Calculated properties

| formula | space group | method | volume [Å³ per atom] |
|---|---|---|---|
| MgCdS2 | Pmn21 | r2SCAN+rVV10 | 23.7 |